PET-OMat-S (machine-learned potential) predicts that L12 PtNi₃ (ε_biax = +1.5% in the (001) plane, all other strains zero) has a total energy per atom referenced to zero strain of 7.614 meV/atom and a mean in-plane stress (negative in compression) of 6.578 GPa.